## B2 ScAg(110) (space group Pm3̄m, #221), 14.4 Å film
LDA results
remark: doubtful: it includes the strain energy of another functional's geometry
surface formation energy: 1.4 J m-2

## In2NSb (space group R3m), (11-20) surface, 7.8 Å film
PET-OMat-S (machine-learned potential) results
surface formation energy: 0.2 J m-2

## CaMgSi(112̄0) (space group P6̄m2, #187), 6.9 Å film
vdW-DF-C09 results
remark: doubtful: it includes the strain energy of another functional's geometry
surface formation energy: 1.2 J m-2

## Co₂Pt₃Ni(100) (space group C2/m, #12), 6.5 Å film
EAM (force field) results
surface formation energy: 2.3 J m-2

## Nb2GeS (space group Imm2), (010) surface, 6.9 Å film
PBEsol results
surface formation energy: 2.4 J m-2

## PbSbO2Cl (space group Cmcm), (100) surface, 5.7 Å film
PBE results
surface formation energy: 0.4 J m-2

## body-centered cubic V(110), 16.7 Å film
EAM (force field) results
surface formation energy: 2.1 J m-2
observed: V (bcc, Im-3m): mean surface energy 2.5 J/m²

## GaAlPSb (space group R3m), (11-20) surface, 6.1 Å film
PBE results
remark: doubtful: it includes the strain energy of another functional's geometry
surface formation energy: 0.6 J m-2